| Formula | Symmetry | Functional | Bulk modulus B [GPa] |
|---|---|---|---|
| trigonal V-Fe compound V2Fe | P-3m1, trigonal | r2SCAN | 116 |